Calculated properties

| Compound | System | Theory | Remark | Binding energy per unit area between the two layers [J m⁻²] |
|---|---|---|---|---|
| MoSe2 (molybdenum selenide) | sheet, bilayer, 0° twist, Se atop Mo | PBE+D3(BJ) | - | 0.529 |
| WSSe | sheet, two layers, turned 180°, S over a hollow | PBE+D3(BJ) | - | 0.503 |
| ordered GaSe0.5S0.5 | sheet, 2L, θ = 0°, S-over-hollow registry | PBE+D3(BJ) | - | 0.284 |
| InGaSe2 | sheet, two layers, parallel, Se over Se | PBE+D3 | - | 0.182 |
| InSe (indium selenide) | sheet, 180°-twisted bilayer with Se in the hollow position | PET-MAD-S 1.6+D3(BJ) (machine-learned potential) | - | 0.287 |
| CdI2 (cadmium iodide) | sheet, bilayer, parallel stacking, I above subsurface I | PBE+D3(BJ) | - | 0.214 |
| Bi2Se2Te | sheet, two monolayers in the same orientation, selenium above selenium | PET-OMat-S+D3(BJ) (machine-learned potential) | - | 0.178 |
| C | sheet, two monolayers in the same orientation, carbon above carbon | rev-vdW-DF2 | - | 0.271 |
| Zn2PI | sheet, bilayer, 180° twist, I on top of P | PET-MAD-S 1.6+D3(BJ) (machine-learned potential) | - | 0.228 |
| SbBiSeTe2 | sheet, two layers, parallel, Te over Te | r2SCAN+rVV10 | - | 0.173 |
| SiSSe | sheet, two monolayers in the same orientation, selenium above selenium | PBE+D3(BJ) | - | 0.351 |
| MoTe2 | sheet, two layers, turned 180°, Te over a hollow | LDA | - | 0.162 |
| PbBr2 (lead bromide) | sheet, two monolayers in the same orientation, bromine above bromine | optB88-vdW | - | 0.141 |
| BiAsSe2Te | sheet, two layers, turned 180°, Te over Bi | PBE+D3(BJ) | - | 0.412 |
| MoS2 | sheet, two layers, parallel, S over S | PET-OMat-S+D3(BJ) (machine-learned potential) | - | 0.350 |
| VPO3 | sheet, 180°-twisted bilayer, O-on-O stacking | PET-OMat-S+D3(BJ) (machine-learned potential) | - | 0.261 |
| WSe2 (tungsten selenide) | sheet, 180°-twisted bilayer with Se in the hollow position | LDA | - | 0.151 |
| InTe (indium telluride) | sheet, two monolayers in the same orientation, tellurium above tellurium | optB86b-vdW | doubtful: it includes the strain energy of another functional's geometry | 0.176 |
| MoSTe | sheet, bilayer, 0° twist, Te atop S | CHGNet 0.3.0+D3(BJ) (machine-learned potential) | - | 0.524 |
| InGaSeTe | sheet, bilayer, 0° twist, Se atop Te | SevenNet-0+D3(BJ) (machine-learned potential) | - | 0.221 |
| WSTe | sheet, two layers, parallel, S over W | LDA | - | 0.235 |
| TiS2 (titanium sulfide) | sheet, 180°-twisted bilayer, S-on-S stacking | vdW-DF2 | - | 0.282 |
| InSbSeTe2 | sheet, bilayer, 180° twist, Te on top of In | MACE-MPA-0+D3(BJ) (machine-learned potential) | - | 0.453 |
| Ga2TeSe | sheet, two layers, parallel, Te over a hollow | r2SCAN+D3(BJ) | - | 0.252 |